Compound & System & Theory & Remark & Shortest Sn–Te separation, defect charge -2 [Å] & off-centre displacement of the Sn atom at charge -2 [Å] \\
\hline
alpha-molybdenum(IV) telluride & substitutional Sn on the Mo site & DD-RSH-CAM & this charge state isn't settled & 2.84 & 0.20 \\